Computed values

formula	system	theory	result
aqueous [Al(HO2)(H2O)5]²⁺	octahedral, singlet, ligand bound by 1 O, protonated at O; ligand, in any protonation state: peroxide	B3LYP-D4/C-PCM with no outer waters	d(Al–O_ligand) 1.829 angstrom; length of the shortest Al–OH₂ bond 1.916 angstrom; max. aluminum–water bond length r(Al–Ow) 1.939 angstrom
aqueous species Al(H3SiO4)(OH)(H2O)4⁺	octahedral, singlet, ligand bound by 1 O, protonated at O ×3; ligand, in any protonation state: silicate	B3LYP-D4/C-PCM with no outer waters	d(Al–O_ligand) 1.807 angstrom; Al–OOH distance 1.781 angstrom; length of the shortest Al–OH₂ bond 1.980 angstrom; max. aluminum–water bond length r(Al–Ow) 1.997 angstrom
Al(NO3)(H2O)5²⁺ (aq)	octahedral, singlet, ligand bound by 1 O; ligand, in any protonation state: nitrate	B3LYP-D4/C-PCM with no outer waters	d(Al–O_ligand) 1.908 angstrom; length of the shortest Al–OH₂ bond 1.892 angstrom; max. aluminum–water bond length r(Al–Ow) 1.911 angstrom
aqueous [Al(HO2)2(H2O)4]⁺	octahedral, singlet, ligand bound by 2 O, protonated at O ×2; ligand, in any protonation state: peroxide	B3LYP-D4/C-PCM with no outer waters	d(Al–O_ligand) 1.840 angstrom; length of the shortest Al–OH₂ bond 1.949 angstrom; max. aluminum–water bond length r(Al–Ow) 1.970 angstrom